DFT results

Sc3Cu5 in P4/mmm, #123 by DFT-PBEsol -> bulk elastic modulus 110 GPa
Ge4Se3S in Pm by r2SCAN+rVV10 -> bulk elastic modulus 29 GPa
La5Th3Ge6 in P1, #1 by DFT (r2SCAN) -> bulk elastic modulus 63 GPa
K2Li4SrGe8Si16P24 in P4/m, #83 by DFT (r2SCAN) -> bulk elastic modulus 31 GPa